Relaxed structures from a DFT study of B on Ga's site next to Fe on Ga's site in GaN (P63mc)

They can include metastable forms and reference structures, such as a clean host or a free molecule. Learned potentials proposed many of the starting structures, and made any amorphous part.

A periodic cell (BFeGa148N150, charge +1, net moment 4 μB), relaxed in r2SCAN:
300
Lattice="15.919 0 0 -7.9595 13.7863 0 0 0 15.5531" pbc="T T T"
Ga -0.008 1.834 0.001
Ga 3.173 1.831 0.006
Ga 6.358 1.824 0.012
Ga 9.545 1.834 0.003
Ga 12.729 1.831 0.002
Ga -1.601 4.591 0.002
Ga 1.578 4.592 0.006
Ga 4.751 4.582 0.017
Ga -0.009 7.354 0.001
Ga 3.165 7.352 0.01
Ga -1.593 10.112 -0.001
Ga 1.589 10.11 0.004
Ga 4.771 10.105 0.002
Ga 7.957 10.108 -0.001
Ga -6.373 12.864 0
Ga -3.188 12.864 0.002
Ga -0.002 12.865 0.004
Ga 3.182 12.864 -0.001
Ga 6.364 12.861 0
N 7.947 4.604 1.916
N 11.137 4.591 1.944
N 6.369 7.338 1.915
N 9.516 7.332 1.859
N -3.196 7.351 1.94
N -4.784 10.103 1.942
N -1.596 10.109 1.949
N 7.954 10.106 1.944
N -0.006 1.836 1.953
N 3.178 1.835 1.957
N 6.363 1.836 1.96
N 9.545 1.838 1.953
N 12.73 1.835 1.953
N -1.599 4.594 1.952
N 1.585 4.594 1.957
N 4.765 4.59 1.96
N -0.007 7.351 1.952
N 3.178 7.35 1.958
N 1.59 10.108 1.956
N 4.773 10.104 1.953
N -6.373 12.864 1.951
N -3.188 12.865 1.953
N -0.002 12.867 1.956
N 3.182 12.866 1.953
N 6.364 12.862 1.952
Ga 1.585 0.916 2.594
Ga 4.77 0.917 2.599
Ga 7.956 0.917 2.599
Ga 11.138 0.917 2.596
Ga 14.322 0.915 2.593
Ga -0.007 3.673 2.594
Ga 3.174 3.672 2.602
Ga 6.361 3.676 2.589
Ga 9.541 3.677 2.579
Ga 12.73 3.673 2.592
Ga -1.601 6.432 2.588
Ga 1.585 6.432 2.598
Ga 4.771 6.43 2.589
Ga 7.951 6.429 2.581
Ga 11.121 6.434 2.556
Ga -3.188 9.191 2.584
Ga -0.003 9.19 2.593
Ga 3.181 9.189 2.599
Ga 6.365 9.181 2.579
Ga 9.542 9.172 2.558
Ga -4.782 11.945 2.588
Ga -1.595 11.948 2.593
Ga 1.59 11.947 2.595
Ga 4.773 11.944 2.595
Ga 7.956 11.944 2.592
N 1.589 0.918 4.546
N 11.138 0.92 4.55
N 14.323 0.916 4.546
N -0.003 3.676 4.547
N 6.368 3.681 4.544
N 9.542 3.679 4.533
N 12.73 3.676 4.544
N -1.594 6.433 4.539
N 4.778 6.433 4.543
N 7.958 6.433 4.531
N 11.135 6.435 4.517
N -3.184 9.192 4.535
N 0.001 9.191 4.545
N 6.366 9.182 4.534
N 9.549 9.183 4.518
N -4.777 11.949 4.54
N 1.592 11.948 4.549
N 4.774 11.943 4.549
N 7.957 11.943 4.545
N -1.592 11.95 4.545
N 4.776 0.922 4.551
N 7.958 0.923 4.553
N 3.183 3.678 4.554
N 1.592 6.434 4.551
N 3.186 9.189 4.553
Ga -0.004 1.836 5.185
Ga 3.181 1.837 5.187
Ga 6.367 1.843 5.191
Ga 9.549 1.844 5.19
Ga 12.732 1.837 5.186
Ga -1.596 4.595 5.181
Ga 1.588 4.595 5.188
Ga 4.777 4.597 5.192
Ga 7.958 4.597 5.184
Ga 11.135 4.596 5.172
Ga -3.188 7.353 5.165
Ga -0.001 7.353 5.183
Ga 3.187 7.351 5.191
Ga 6.368 7.351 5.185
Ga 9.551 7.353 5.171
Ga -4.779 10.109 5.166
Ga -1.591 10.112 5.18
Ga 1.593 10.11 5.187
Ga 4.78 10.105 5.19
Ga 7.957 10.103 5.175
Ga -6.37 12.865 5.181
Ga -3.184 12.868 5.183
Ga 0.001 12.869 5.187
Ga 3.184 12.867 5.189
Ga 6.366 12.864 5.186
N -0.002 1.838 7.138
N 3.183 1.84 7.141
N 12.734 1.838 7.14
N 6.371 1.853 7.149
N 9.552 1.853 7.15
N -1.594 4.597 7.136
N 1.591 4.597 7.142
N 7.961 4.606 7.141
N 11.136 4.593 7.132
N 3.196 7.349 7.15
N 6.376 7.349 7.141
N -3.178 7.357 7.121
N 0.006 7.354 7.138
N 9.559 7.359 7.124
N -4.771 10.117 7.122
N -1.586 10.115 7.134
N 1.599 10.111 7.141
N 4.788 10.103 7.149
N 7.957 10.104 7.135
N -6.368 12.868 7.135
N -3.179 12.875 7.136
N 0.004 12.874 7.141
N 3.187 12.869 7.145
N 6.367 12.865 7.14
N 4.782 4.6 7.153
Ga 11.153 6.434 7.749
Ga 1.59 0.92 7.774
Ga 4.778 0.927 7.777
Ga 7.962 0.925 7.781
Ga 11.141 0.923 7.782
Ga 14.326 0.918 7.776
Ga -0.002 3.676 7.774
Ga 3.184 3.678 7.777
Ga 6.377 3.689 7.796
Ga 9.542 3.689 7.796
Ga 12.733 3.677 7.769
Ga -1.588 6.436 7.765
Ga 1.597 6.434 7.778
Ga 4.79 6.437 7.796
Ga 7.974 6.442 7.771
Ga -3.18 9.197 7.759
Ga 0.005 9.194 7.774
Ga 3.19 9.191 7.781
Ga 6.375 9.177 7.796
Ga 9.56 9.2 7.76
Ga 4.778 11.944 7.782
Ga 7.96 11.946 7.771
Ga -4.772 11.955 7.767
Ga -1.588 11.954 7.774
Ga 1.595 11.95 7.779
N 1.59 0.921 9.729
N 4.784 0.936 9.733
N 7.963 0.93 9.737
N 11.134 0.927 9.741
N 14.324 0.916 9.731
N -0.002 3.677 9.729
N 3.184 3.679 9.732
N 12.732 3.677 9.727
N -1.583 6.437 9.727
N 1.604 6.436 9.736
N 11.168 6.432 9.699
N 8.005 6.459 9.73
N -3.175 9.201 9.718
N 0.008 9.194 9.729
N 3.194 9.189 9.737
N 9.57 9.208 9.712
N 4.779 11.935 9.74
N 7.961 11.942 9.728
N -4.767 11.964 9.721
N -1.585 11.957 9.729
N 1.595 11.95 9.734
N 6.39 3.707 9.766
N 9.525 3.71 9.773
N 4.812 6.44 9.768
N 6.384 9.152 9.772
Ga -3.175 7.363 10.328
Ga 9.601 7.373 10.338
Ga -0.003 1.837 10.367
Ga 3.182 1.839 10.368
Ga 12.734 1.838 10.367
Ga 6.376 1.854 10.37
Ga 9.545 1.859 10.381
Ga -1.594 4.595 10.361
Ga 1.589 4.596 10.367
Ga 4.769 4.593 10.376
Ga 11.149 4.602 10.36
Ga 7.953 4.668 10.43
Ga 6.429 7.312 10.427
Ga 0.009 7.357 10.363
Ga 3.199 7.354 10.37
Ga -4.762 10.13 10.354
Ga -1.581 10.119 10.36
Ga 1.601 10.112 10.369
Ga 4.791 10.094 10.38
Ga 7.973 10.106 10.362
Ga -6.366 12.869 10.363
Ga -3.175 12.881 10.364
Ga 0.007 12.876 10.368
Ga 3.187 12.868 10.372
Ga 6.37 12.863 10.367
N -0.009 1.836 12.321
N 3.177 1.835 12.322
N 12.73 1.837 12.321
N 6.38 1.873 12.327
N 9.527 1.909 12.338
N -1.605 4.595 12.317
N 1.579 4.596 12.322
N 4.75 4.583 12.329
N 11.139 4.612 12.318
N 3.211 7.346 12.327
N -3.2 7.368 12.305
N -0.006 7.354 12.321
N 9.774 7.421 12.275
N -1.58 10.118 12.316
N 1.607 10.107 12.324
N 4.825 10.051 12.337
N 7.976 10.083 12.316
N -4.75 10.151 12.309
N -6.371 12.865 12.318
N -3.17 12.889 12.319
N 0.01 12.883 12.324
N 3.191 12.869 12.327
N 6.37 12.854 12.321
N 7.89 4.861 12.456
N 6.578 7.159 12.453
Fe 11.158 6.469 12.916
Ga 9.59 9.225 12.948
Ga 1.583 0.916 12.96
Ga 4.778 0.935 12.964
Ga 7.961 0.935 12.97
Ga 11.129 0.937 12.961
Ga 14.321 0.91 12.961
Ga -0.011 3.671 12.961
Ga 3.157 3.665 12.968
Ga 6.328 3.688 12.987
Ga 12.729 3.67 12.963
Ga 9.519 3.767 12.99
Ga -1.588 6.419 12.967
Ga 1.593 6.429 12.964
Ga 4.765 6.396 12.985
Ga 6.432 9.12 12.988
Ga -3.18 9.226 12.956
Ga 0.008 9.196 12.962
Ga 3.198 9.186 12.97
Ga 4.787 11.924 12.961
Ga 7.961 11.938 12.958
Ga -4.766 11.978 12.959
Ga -1.584 11.962 12.96
Ga 1.597 11.95 12.964
B 7.568 6.2 13.129
N 7.865 6.377 14.627
N 1.583 0.915 14.913
N 4.768 0.917 14.915
N 7.953 0.919 14.919
N 11.134 0.919 14.912
N 14.32 0.913 14.913
N -0.012 3.674 14.913
N 3.166 3.669 14.918
N 6.341 3.662 14.924
N 9.54 3.681 14.922
N 12.727 3.671 14.911
N -1.606 6.432 14.91
N 1.58 6.431 14.913
N 4.75 6.42 14.922
N 11.132 6.419 14.877
N -3.188 9.191 14.902
N -0.003 9.19 14.913
N 3.18 9.186 14.919
N 6.368 9.177 14.921
N 9.54 9.183 14.89
N -4.781 11.945 14.911
N -1.594 11.949 14.912
N 1.589 11.946 14.915
N 4.773 11.939 14.912
N 7.956 11.94 14.909
Ga 9.505 7.327 15.429
Ga 7.937 4.583 15.519
Ga 6.347 7.339 15.518
Ga -3.196 7.357 15.545
Ga -4.781 10.105 15.547
Ga 11.141 4.587 15.551

A periodic cell (BFeGa148N150, net moment 5 μB), relaxed in r2SCAN:
300
Lattice="15.919 0 0 -7.9595 13.7863 0 0 0 15.5531" pbc="T T T"
Ga 3.16 1.838 -0.002
Ga 6.385 1.837 -0.001
Ga 9.627 1.849 0.002
Ga -0.087 1.851 0.004
Ga 11.171 4.519 0.003
Ga 1.591 4.596 0.002
Ga 4.777 4.592 0
Ga 7.963 4.592 0.001
Ga -3.185 7.343 0.003
Ga -0.006 7.345 -0.001
Ga 3.182 7.355 0
Ga 6.371 7.353 0
Ga -4.78 10.112 0.001
Ga -1.592 10.111 0.001
Ga 1.602 10.13 -0.001
Ga 4.776 10.112 0.001
Ga 7.95 10.126 -0.001
Ga -6.384 12.875 0.003
Ga -3.186 12.869 0.001
Ga 0.011 12.875 0.002
Ga 3.231 12.921 0.004
Ga 6.315 12.924 0.003
N 12.73 1.832 1.677
N -0.008 1.841 1.949
N 9.555 1.84 1.948
N 11.142 4.588 1.948
N 3.188 12.867 1.95
N 6.361 12.868 1.949
N 3.178 1.837 1.951
N 6.37 1.836 1.951
N -1.589 4.591 1.951
N 1.593 4.596 1.953
N 4.776 4.594 1.954
N 7.958 4.595 1.953
N 9.555 7.349 1.951
N -3.184 7.353 1.953
N -0.002 7.352 1.952
N 3.183 7.353 1.954
N 6.369 7.352 1.954
N -4.777 10.111 1.954
N -1.593 10.11 1.954
N 1.593 10.114 1.952
N 4.776 10.108 1.953
N 7.958 10.113 1.951
N -6.371 12.868 1.954
N -3.186 12.867 1.954
N 0 12.867 1.954
Ga 11.173 0.935 2.52
Ga 14.29 0.936 2.519
Ga 12.733 3.633 2.512
Ga 1.582 0.919 2.587
Ga 4.774 0.92 2.589
Ga 7.965 0.919 2.587
Ga 0.003 3.676 2.588
Ga 3.184 3.675 2.592
Ga 6.368 3.675 2.592
Ga 9.549 3.675 2.589
Ga -1.595 6.431 2.587
Ga 1.59 6.434 2.592
Ga 4.776 6.433 2.592
Ga 7.961 6.433 2.592
Ga 11.147 6.426 2.587
Ga -3.185 9.191 2.593
Ga 0 9.192 2.589
Ga 3.183 9.191 2.592
Ga 6.368 9.191 2.592
Ga 9.55 9.19 2.589
Ga -4.779 11.949 2.593
Ga -1.592 11.949 2.592
Ga 4.775 11.945 2.59
Ga 1.595 11.953 2.588
Ga 7.954 11.953 2.587
N 1.587 0.919 4.541
N 4.774 0.92 4.544
N 7.962 0.919 4.541
N 11.158 0.927 4.493
N 14.31 0.927 4.493
N 0.002 3.676 4.54
N 3.183 3.676 4.546
N 6.368 3.675 4.546
N 9.549 3.676 4.539
N 12.734 3.656 4.49
N -1.594 6.432 4.542
N 1.591 6.433 4.546
N 4.775 6.433 4.546
N 7.96 6.432 4.546
N 11.145 6.43 4.541
N -3.185 9.19 4.547
N 0 9.191 4.545
N 3.183 9.191 4.546
N 6.367 9.191 4.546
N 9.55 9.19 4.544
N -4.778 11.949 4.547
N -1.592 11.949 4.546
N 4.775 11.945 4.54
N 1.592 11.951 4.542
N 7.956 11.95 4.541
Ga -0.012 1.835 5.163
Ga 3.18 1.837 5.184
Ga 6.369 1.837 5.184
Ga 9.561 1.835 5.163
Ga 12.734 1.837 5.171
Ga -1.6 4.587 5.159
Ga 1.59 4.594 5.186
Ga 4.775 4.594 5.185
Ga 7.961 4.594 5.186
Ga 11.15 4.586 5.162
Ga -3.185 7.35 5.183
Ga -0.002 7.351 5.184
Ga 3.183 7.353 5.185
Ga 6.368 7.352 5.185
Ga 9.553 7.35 5.183
Ga -4.778 10.11 5.184
Ga -1.592 10.11 5.184
Ga 1.592 10.112 5.184
Ga 4.775 10.111 5.186
Ga 7.958 10.112 5.184
Ga -6.371 12.868 5.183
Ga -3.185 12.868 5.184
Ga 0.001 12.868 5.183
Ga 3.186 12.877 5.163
Ga 6.363 12.877 5.163
N -0.006 1.837 7.122
N 3.181 1.837 7.139
N 6.368 1.836 7.139
N 9.555 1.836 7.122
N 12.734 1.838 7.124
N -1.596 4.592 7.12
N 1.588 4.593 7.14
N 4.775 4.594 7.139
N 7.962 4.593 7.14
N 11.146 4.591 7.121
N -3.185 7.35 7.139
N -0.003 7.352 7.139
N 3.183 7.353 7.139
N 6.368 7.352 7.139
N 9.553 7.351 7.138
N -4.777 10.11 7.139
N -1.593 10.11 7.139
N 1.591 10.112 7.139
N 4.775 10.113 7.14
N 7.959 10.112 7.139
N -6.371 12.868 7.139
N -3.185 12.867 7.139
N 0.001 12.868 7.139
N 3.184 12.871 7.123
N 6.366 12.871 7.122
Ga 1.585 0.921 7.776
Ga 4.774 0.919 7.778
Ga 7.964 0.921 7.776
Ga 11.142 0.918 7.768
Ga 14.326 0.918 7.768
Ga -0.008 3.673 7.773
Ga 3.182 3.675 7.777
Ga 6.368 3.675 7.778
Ga 9.557 3.672 7.774
Ga 12.735 3.676 7.768
Ga -1.594 6.427 7.775
Ga 1.59 6.433 7.777
Ga 4.775 6.433 7.777
Ga 7.961 6.432 7.777
Ga 11.144 6.427 7.775
Ga -3.185 9.189 7.777
Ga -0.001 9.191 7.778
Ga 3.183 9.192 7.777
Ga 6.367 9.192 7.778
Ga 9.55 9.19 7.778
Ga -4.778 11.949 7.777
Ga -1.592 11.949 7.777
Ga 1.596 11.952 7.776
Ga 4.775 11.955 7.774
Ga 7.954 11.951 7.776
N 1.583 0.923 9.734
N 4.774 0.92 9.734
N 7.966 0.922 9.734
N 11.143 0.919 9.72
N 14.325 0.919 9.72
N -0.008 3.672 9.735
N 3.182 3.675 9.732
N 6.368 3.675 9.732
N 9.558 3.672 9.735
N 12.735 3.675 9.72
N -1.593 6.425 9.733
N 1.59 6.433 9.731
N 4.775 6.433 9.731
N 7.961 6.432 9.732
N 11.143 6.424 9.733
N -3.185 9.189 9.731
N 0 9.191 9.733
N 3.183 9.192 9.731
N 6.367 9.192 9.732
N 9.55 9.19 9.733
N -4.779 11.949 9.732
N -1.592 11.949 9.732
N 1.597 11.952 9.733
N 4.775 11.955 9.734
N 7.952 11.952 9.734
Ga -0.013 1.834 10.382
Ga 3.179 1.837 10.372
Ga 6.37 1.837 10.372
Ga 9.562 1.834 10.383
Ga 12.734 1.837 10.352
Ga -1.603 4.588 10.383
Ga 1.587 4.594 10.366
Ga 4.775 4.594 10.369
Ga 7.963 4.593 10.367
Ga 11.152 4.587 10.383
Ga -3.185 7.35 10.369
Ga 9.554 7.35 10.372
Ga -0.003 7.351 10.37
Ga 3.183 7.353 10.369
Ga 6.368 7.352 10.369
Ga -4.777 10.11 10.37
Ga -1.593 10.11 10.37
Ga 1.592 10.113 10.371
Ga 4.775 10.113 10.367
Ga 7.958 10.113 10.372
Ga -6.372 12.869 10.371
Ga -3.185 12.867 10.371
Ga 0.002 12.868 10.37
Ga 3.185 12.878 10.382
Ga 6.364 12.878 10.383
N -0.028 1.83 12.346
N 3.174 1.835 12.329
N 6.373 1.835 12.328
N 9.575 1.829 12.346
N 12.733 1.836 12.286
N -1.613 4.58 12.348
N 1.588 4.594 12.32
N 4.775 4.594 12.323
N 7.963 4.592 12.321
N 11.163 4.577 12.347
N 9.558 7.347 12.328
N -3.186 7.351 12.323
N -0.004 7.35 12.325
N 3.183 7.353 12.323
N 6.369 7.352 12.323
N -4.777 10.111 12.324
N -1.593 10.11 12.325
N 1.593 10.117 12.327
N 4.776 10.113 12.321
N 7.958 10.117 12.328
N -6.372 12.869 12.325
N -3.185 12.867 12.325
N 0.002 12.868 12.324
N 3.188 12.891 12.345
N 6.361 12.891 12.345
Ga 1.575 0.92 12.968
Ga 4.774 0.92 12.964
Ga 7.972 0.919 12.967
Ga 11.189 0.944 13.015
Ga 14.277 0.944 13.015
Ga 12.734 3.617 13.017
Ga -0.002 3.676 12.962
Ga 3.181 3.676 12.962
Ga 6.369 3.675 12.961
Ga 9.553 3.674 12.965
Ga -1.598 6.428 12.964
Ga 1.59 6.433 12.961
Ga 4.776 6.433 12.962
Ga 7.961 6.431 12.962
Ga 11.15 6.42 12.967
Ga -3.185 9.189 12.962
Ga 0 9.192 12.963
Ga 3.184 9.193 12.961
Ga 6.367 9.192 12.961
Ga 9.551 9.19 12.963
Ga -1.591 11.95 12.962
Ga 4.775 11.949 12.965
Ga -4.78 11.95 12.962
Ga 1.598 11.96 12.967
Ga 7.951 11.959 12.967
N 1.535 0.928 14.922
N 4.773 0.924 14.918
N 8.009 0.927 14.921
N 0.01 3.674 14.91
N 3.183 3.676 14.914
N 6.371 3.675 14.914
N 9.55 3.674 14.913
N -1.604 6.413 14.916
N 1.59 6.433 14.914
N 4.776 6.433 14.916
N 7.963 6.43 14.914
N 11.164 6.383 14.921
N -3.187 9.188 14.917
N 0.006 9.197 14.917
N 3.184 9.194 14.914
N 6.367 9.193 14.914
N 9.548 9.188 14.918
N 4.774 11.945 14.912
N -4.786 11.954 14.917
N -1.587 11.954 14.917
N 1.623 11.988 14.92
N 7.924 11.987 14.921
N 11.366 1.039 15.002
N 14.091 1.047 15.001
N 12.716 3.38 15.002
Fe -1.631 4.531 15.543
B 12.723 1.829 15.55
Ga 9.563 7.334 15.551

A periodic cell (BFeGa148N150, charge -1, net moment 4 μB), relaxed in r2SCAN:
300
Lattice="15.919 0 0 -7.9595 13.7863 0 0 0 15.5531" pbc="T T T"
Ga 9.626 1.846 0.001
Ga 11.192 4.501 0.001
Ga 4.776 4.592 0
Ga 7.966 4.59 0.002
Ga 9.574 7.328 -0.001
Ga -0.006 7.35 -0.001
Ga 3.182 7.351 -0.001
Ga 6.375 7.352 0.001
Ga -4.778 10.112 0.002
Ga -1.59 10.109 -0.001
Ga 1.605 10.132 0
Ga 4.779 10.111 0.002
Ga 7.953 10.125 -0.001
Ga -6.385 12.878 0.002
Ga -3.188 12.87 0
Ga 0.011 12.874 0.003
Ga 3.229 12.916 0.005
Ga 6.316 12.929 0
N 12.722 1.831 1.683
N -0.014 1.846 1.944
N 3.175 1.838 1.949
N 9.552 1.839 1.949
N 1.588 4.598 1.949
N 11.136 4.588 1.95
N 6.36 12.868 1.949
N 6.367 1.836 1.952
N -1.607 4.602 2.001
N 4.773 4.594 1.955
N 7.955 4.595 1.955
N 9.555 7.349 1.953
N -3.188 7.359 1.954
N -0.001 7.357 1.958
N 3.184 7.353 1.955
N 6.37 7.352 1.955
N -4.779 10.114 1.956
N -1.593 10.113 1.955
N 1.594 10.115 1.955
N 4.777 10.107 1.955
N 7.958 10.113 1.952
N -6.373 12.87 1.954
N -3.187 12.868 1.954
N -0.001 12.867 1.955
N 3.186 12.864 1.953
Ga 11.175 0.937 2.52
Ga 14.286 0.944 2.511
Ga 12.739 3.643 2.514
Ga 1.573 0.927 2.58
Ga 4.769 0.922 2.586
Ga 7.964 0.92 2.586
Ga -0.021 3.692 2.575
Ga 3.174 3.678 2.587
Ga 6.365 3.675 2.592
Ga 9.55 3.676 2.587
Ga -1.6 6.424 2.588
Ga 1.586 6.433 2.588
Ga 4.775 6.433 2.591
Ga 7.962 6.432 2.591
Ga 11.151 6.423 2.583
Ga -3.186 9.19 2.591
Ga 0 9.191 2.59
Ga 3.182 9.191 2.592
Ga 6.369 9.19 2.592
Ga 9.551 9.189 2.588
Ga -1.594 11.949 2.591
Ga 4.775 11.946 2.589
Ga -4.782 11.952 2.592
Ga 1.594 11.953 2.589
Ga 7.952 11.955 2.585
N 1.585 0.92 4.538
N 4.773 0.921 4.543
N 7.96 0.919 4.542
N 11.154 0.925 4.496
N 14.308 0.927 4.491
N 0.003 3.676 4.542
N 3.182 3.677 4.544
N 6.366 3.676 4.547
N 9.546 3.676 4.54
N 12.726 3.653 4.502
N 1.591 6.434 4.546
N 4.776 6.434 4.546
N 7.96 6.432 4.547
N 11.144 6.43 4.541
N -3.187 9.193 4.547
N 0 9.194 4.547
N 3.183 9.192 4.547
N 6.367 9.191 4.547
N 9.549 9.19 4.545
N 4.774 11.945 4.541
N -4.779 11.95 4.547
N -1.594 11.95 4.547
N 1.591 11.951 4.544
N 7.956 11.95 4.541
N -1.595 6.441 4.552
Ga -1.603 4.588 5.149
Ga -0.015 1.839 5.159
Ga 3.177 1.838 5.179
Ga 6.367 1.837 5.183
Ga 9.56 1.836 5.163
Ga 12.732 1.838 5.171
Ga 1.586 4.594 5.182
Ga 4.773 4.594 5.182
Ga 7.96 4.593 5.185
Ga 11.149 4.585 5.163
Ga 9.555 7.349 5.183
Ga -3.185 7.352 5.184
Ga -0.004 7.353 5.183
Ga 3.181 7.352 5.183
Ga 6.368 7.352 5.185
Ga -4.778 10.111 5.184
Ga -1.593 10.11 5.184
Ga 1.591 10.113 5.184
Ga 4.775 10.111 5.185
Ga 7.958 10.113 5.183
Ga -6.373 12.871 5.18
Ga -3.187 12.869 5.183
Ga 0 12.869 5.184
Ga 3.185 12.877 5.163
Ga 6.362 12.879 5.16
N -0.007 1.836 7.12
N 3.181 1.836 7.135
N 6.368 1.836 7.139
N 9.554 1.836 7.124
N 12.733 1.836 7.126
N -1.597 4.592 7.117
N 1.588 4.594 7.139
N 4.775 4.594 7.138
N 7.962 4.593 7.141
N 11.144 4.592 7.125
N -3.187 7.352 7.141
N -0.002 7.353 7.14
N 3.184 7.353 7.137
N 6.368 7.352 7.139
N 9.553 7.351 7.139
N -4.778 10.11 7.139
N -1.593 10.111 7.139
N 1.592 10.112 7.139
N 4.776 10.112 7.14
N 7.959 10.111 7.139
N -6.371 12.868 7.137
N -3.185 12.868 7.139
N 0 12.868 7.14
N 3.184 12.87 7.123
N 6.365 12.87 7.121
Ga 1.584 0.922 7.773
Ga 4.773 0.92 7.778
Ga 7.964 0.921 7.777
Ga 11.142 0.918 7.77
Ga 14.325 0.918 7.767
Ga -0.01 3.674 7.77
Ga 3.181 3.675 7.775
Ga 6.368 3.675 7.778
Ga 9.558 3.672 7.776
Ga 12.736 3.677 7.767
Ga -1.594 6.425 7.773
Ga 1.59 6.433 7.775
Ga 4.775 6.433 7.777
Ga 7.961 6.432 7.778
Ga 11.144 6.426 7.778
Ga -3.185 9.189 7.778
Ga -0.001 9.191 7.778
Ga 3.183 9.191 7.777
Ga 6.368 9.191 7.778
Ga 9.551 9.189 7.779
Ga -4.779 11.949 7.777
Ga -1.593 11.949 7.778
Ga 1.596 11.951 7.776
Ga 4.775 11.955 7.773
Ga 7.953 11.952 7.775
N 1.585 0.921 9.729
N 4.774 0.92 9.733
N 7.965 0.922 9.735
N 11.142 0.917 9.72
N 14.325 0.916 9.716
N -0.008 3.673 9.731
N 3.184 3.674 9.727
N 6.369 3.675 9.732
N 9.559 3.671 9.737
N 12.736 3.674 9.718
N -1.592 6.425 9.731
N 1.592 6.435 9.726
N 4.777 6.433 9.73
N 7.962 6.432 9.733
N 11.144 6.423 9.735
N -3.184 9.189 9.732
N 0 9.192 9.732
N 3.184 9.192 9.731
N 6.368 9.191 9.732
N 9.551 9.188 9.734
N -4.778 11.949 9.731
N -1.592 11.949 9.732
N 1.597 11.952 9.734
N 4.775 11.954 9.734
N 7.953 11.951 9.733
Ga -0.014 1.833 10.378
Ga 3.178 1.838 10.372
Ga 6.37 1.837 10.373
Ga 9.563 1.833 10.386
Ga 12.735 1.838 10.354
Ga -1.603 4.588 10.391
Ga 1.588 4.595 10.362
Ga 4.775 4.594 10.37
Ga 7.965 4.591 10.37
Ga 11.157 4.584 10.39
Ga -3.182 7.348 10.372
Ga -0.002 7.349 10.371
Ga 9.557 7.347 10.375
Ga 3.183 7.352 10.37
Ga 6.369 7.351 10.371
Ga -4.776 10.109 10.372
Ga -1.592 10.108 10.373
Ga 1.592 10.112 10.373
Ga 4.776 10.113 10.369
Ga 7.96 10.112 10.373
Ga -6.372 12.87 10.371
Ga -3.185 12.867 10.372
Ga 0.002 12.868 10.372
Ga 3.186 12.878 10.383
Ga 6.365 12.878 10.383
N -0.027 1.823 12.332
N 3.174 1.835 12.327
N 6.373 1.834 12.328
N 9.575 1.827 12.347
N 12.733 1.831 12.283
N -1.612 4.579 12.349
N 1.596 4.598 12.307
N 4.778 4.593 12.322
N 7.965 4.591 12.322
N 11.167 4.573 12.349
N 9.561 7.345 12.33
N -3.184 7.351 12.32
N 0 7.352 12.319
N 3.186 7.354 12.323
N 6.372 7.351 12.324
N -4.776 10.11 12.325
N -1.592 10.11 12.326
N 1.595 10.117 12.326
N 4.778 10.112 12.321
N 7.961 10.115 12.328
N -6.371 12.868 12.323
N -3.185 12.867 12.325
N 0.002 12.867 12.325
N 3.189 12.887 12.343
N 6.362 12.887 12.344
Ga 1.571 0.922 12.97
Ga 4.772 0.92 12.965
Ga 7.972 0.919 12.969
Ga 11.191 0.942 13.018
Ga 14.279 0.945 13.014
Ga 12.74 3.611 13.044
Ga 0.005 3.672 12.963
Ga 3.178 3.678 12.963
Ga 6.371 3.675 12.964
Ga 9.559 3.673 12.971
Ga -1.594 6.427 12.984
Ga 1.59 6.432 12.962
Ga 4.777 6.432 12.963
Ga 7.965 6.429 12.964
Ga 11.158 6.415 12.972
Ga -3.184 9.185 12.966
Ga 0.002 9.189 12.967
Ga 3.185 9.192 12.963
Ga 6.369 9.191 12.963
Ga 9.554 9.187 12.966
Ga -4.781 11.949 12.964
Ga -1.591 11.948 12.964
Ga 4.776 11.948 12.967
Ga 1.599 11.958 12.968
Ga 7.952 11.959 12.968
N 1.536 0.923 14.921
N 4.771 0.924 14.918
N 8.004 0.926 14.922
N 0.04 3.659 14.875
N 3.19 3.679 14.913
N 6.372 3.675 14.915
N 9.546 3.673 14.916
N 1.597 6.436 14.913
N 4.781 6.434 14.916
N 7.966 6.429 14.916
N 11.171 6.376 14.923
N -1.584 6.471 14.908
N -3.191 9.196 14.918
N 0.015 9.211 14.919
N 3.188 9.194 14.916
N 6.37 9.191 14.915
N 9.549 9.185 14.92
N 4.775 11.941 14.914
N -4.788 11.955 14.917
N -1.588 11.956 14.918
N 1.622 11.987 14.921
N 7.925 11.983 14.921
N 11.352 1.017 15.002
N 14.09 1.04 14.996
N 12.677 3.331 14.998
Ga 3.154 1.841 15.547
B 12.706 1.835 15.539
Ga -0.091 1.874 15.547
Fe -1.65 4.538 15.531
Ga 1.574 4.588 15.545
Ga 6.383 1.837 15.551
Ga -3.167 7.338 15.551
